Task: estimate the r2SCAN+rVV10 result for NiCoSe₄ (P2/m, #10).
Answer: ω_p 3.74 eV, RMS Fermi velocity 5.41 ×10⁵ m/s, ρλ 20.3 ×10⁻¹⁶ Ω m², minimum plasma frequency 2.79 eV, largest principal plasma frequency 4.30 eV and resistivity–mean free path product along the best axis 15.9 ×10⁻¹⁶ Ω m²

Task: estimate the DFT (r2SCAN) result for La2Cu7Zn3 (P2/m).
Answer: ω_p 4.51 eV, RMS Fermi velocity 4.72 ×10⁵ m/s, ρλ 12.3 ×10⁻¹⁶ Ω m², minimum plasma frequency 3.65 eV, largest principal plasma frequency 5.63 eV and resistivity–mean free path product along the best axis 8.72 ×10⁻¹⁶ Ω m²

Task: estimate the DFT (r2SCAN) result for LaCu2GeN (Cmcm).
Answer: ω_p 4.43 eV, RMS Fermi velocity 5.84 ×10⁵ m/s, ρλ 15.8 ×10⁻¹⁶ Ω m², minimum plasma frequency 3.86 eV, largest principal plasma frequency 5.32 eV and resistivity–mean free path product along the best axis 11.4 ×10⁻¹⁶ Ω m²

Task: estimate the DFT (r2SCAN) result for Zr₅AgPb₃ (P6₃/mcm, #193).
Answer: ω_p 2.55 eV, RMS Fermi velocity 2.56 ×10⁵ m/s, ρλ 21.6 ×10⁻¹⁶ Ω m², minimum plasma frequency 1.68 eV, largest principal plasma frequency 3.72 eV and resistivity–mean free path product along the best axis 10.9 ×10⁻¹⁶ Ω m²

Q: What does r2SCAN+rVV10 give for rock-salt LuBi (Fm-3m)?
A: The ω_p is 2.37 eV, the RMS Fermi velocity is 7.45 ×10⁵ m/s and the ρλ is 66.9 ×10⁻¹⁶ Ω m².

Q: What does DFT (r2SCAN) give for ZrGeTe (P4/nmm, #129)?
A: The ω_p is 3.45 eV, the RMS Fermi velocity is 7.25 ×10⁵ m/s, the ρλ is 31.7 ×10⁻¹⁶ Ω m², the minimum plasma frequency is 1.19 eV, the largest principal plasma frequency is 4.14 eV and the resistivity–mean free path product along the best axis is 22.6 ×10⁻¹⁶ Ω m².

Q: What does DFT (r2SCAN) give for Fe₆NiIr (P4/mmm, #123)?
A: The ω_p is 4.94 eV, the RMS Fermi velocity is 5.51 ×10⁵ m/s, the ρλ is 14.7 ×10⁻¹⁶ Ω m², the minimum plasma frequency is 4.80 eV, the largest principal plasma frequency is 5.01 eV and the resistivity–mean free path product along the best axis is 14.2 ×10⁻¹⁶ Ω m².

Task: estimate the DFT (r2SCAN) result for Ca2Pd2Sn (Fdd2).
Answer: ω_p 1.64 eV, RMS Fermi velocity 3.46 ×10⁵ m/s, ρλ 71.6 ×10⁻¹⁶ Ω m², minimum plasma frequency 0.91 eV, largest principal plasma frequency 2.19 eV and resistivity–mean free path product along the best axis 46.6 ×10⁻¹⁶ Ω m²

Task: estimate the DFT (r2SCAN) result for Co₃Zn₅ (Fmmm, #69).
Answer: ω_p 2.58 eV, RMS Fermi velocity 2.71 ×10⁵ m/s, ρλ 22.3 ×10⁻¹⁶ Ω m², minimum plasma frequency 2.22 eV, largest principal plasma frequency 2.87 eV and resistivity–mean free path product along the best axis 19.4 ×10⁻¹⁶ Ω m²

Task: estimate the r2SCAN+rVV10 result for HoTe₃ (holmium tritelluride) (Cmcm, #63).
Answer: ω_p 6.04 eV, RMS Fermi velocity 14.8 ×10⁵ m/s, ρλ 20.5 ×10⁻¹⁶ Ω m², minimum plasma frequency 0.60 eV, largest principal plasma frequency 7.53 eV and resistivity–mean free path product along the best axis 13.3 ×10⁻¹⁶ Ω m²

Task: estimate the DFT (r2SCAN) result for WRh₂Pt (Ama2, #40).
Answer: ω_p 2.82 eV, RMS Fermi velocity 2.59 ×10⁵ m/s, ρλ 18.1 ×10⁻¹⁶ Ω m², minimum plasma frequency 2.09 eV, largest principal plasma frequency 3.18 eV and resistivity–mean free path product along the best axis 15.0 ×10⁻¹⁶ Ω m²

Task: estimate the DFT (r2SCAN) result for Ti₄InAl (C2/m, #12).
Answer: ω_p 2.17 eV, RMS Fermi velocity 2.75 ×10⁵ m/s, ρλ 31.2 ×10⁻¹⁶ Ω m², minimum plasma frequency 1.87 eV, largest principal plasma frequency 2.62 eV and resistivity–mean free path product along the best axis 23.7 ×10⁻¹⁶ Ω m²

Q: What does DFT (r2SCAN) give for GdRu2Ge2 (I4/mmm)?
A: The ω_p is 4.39 eV, the RMS Fermi velocity is 5.31 ×10⁵ m/s, the ρλ is 14.3 ×10⁻¹⁶ Ω m², the minimum plasma frequency is 3.72 eV, the largest principal plasma frequency is 5.49 eV and the resistivity–mean free path product along the best axis is 9.57 ×10⁻¹⁶ Ω m².

Q: What does DFT (r2SCAN) give for Sr₄PdGa₃ (Pmm2, #25)?
A: The ω_p is 2.66 eV, the RMS Fermi velocity is 3.68 ×10⁵ m/s, the ρλ is 27.1 ×10⁻¹⁶ Ω m², the minimum plasma frequency is 1.86 eV, the largest principal plasma frequency is 3.03 eV and the resistivity–mean free path product along the best axis is 20.6 ×10⁻¹⁶ Ω m².

Q: What does DFT (r2SCAN) give for Zn₆Sb (P4/mmm, #123)?
A: The ω_p is 8.29 eV, the RMS Fermi velocity is 12.1 ×10⁵ m/s, the ρλ is 9.22 ×10⁻¹⁶ Ω m², the minimum plasma frequency is 8.13 eV, the largest principal plasma frequency is 8.58 eV and the resistivity–mean free path product along the best axis is 8.48 ×10⁻¹⁶ Ω m².

Task: estimate the DFT (r2SCAN) result for Sc3PtAu2 (P4/mmm).
Answer: ω_p 5.55 eV, RMS Fermi velocity 6.13 ×10⁵ m/s, ρλ 10.3 ×10⁻¹⁶ Ω m², minimum plasma frequency 4.37 eV, largest principal plasma frequency 6.06 eV and resistivity–mean free path product along the best axis 9.07 ×10⁻¹⁶ Ω m²